Ag2HgSiTe2Se2 (space group C2) was studied in HSE06, where its computed band gap equals 1.01 eV. LiBeSb (space group R3m, #160) was studied in r2SCAN+rVV10, where its computed band gap equals 1.21 eV. Within HSE06, MnTcN (space group P6_3mc, #186) is found to have a computed band gap of 0.31 eV. Within DD-RSH-CAM with spin-orbit coupling, InGeSiP (space group Pmm2, #25) is found to have a computed band gap of 1.14 eV. Within HSE06, double perovskite Sr2AlNbO6 is found to have a computed band gap of 4.61 eV. Dy9S8F11 (space group P6_3/mmc, #194) was studied in HSE06 (remark: 4f levels left out), where its computed band gap equals 3.31 eV. Within HSE06, Sn5PoTe4 (space group R3m, #160) is found to have a computed band gap of 0.27 eV. Within HSE06+D3, Cu2VTe2 (space group R-3m) is found to have a computed band gap of 1.67 eV. Within r2SCAN, Ca2Ru2O7 (space group Fd-3m, #227) is found to have a computed band gap of 0.15 eV. cubic NiSe2 was studied in HSE06, where its computed band gap equals 1.60 eV. Within HSE06, Bi2Ge3Se6 (space group Cm) is found to have a computed band gap of 0.63 eV. Within r2SCAN+rVV10, CsGd2CuS4 (space group Cmcm) is found to have a computed band gap of 1.20 eV.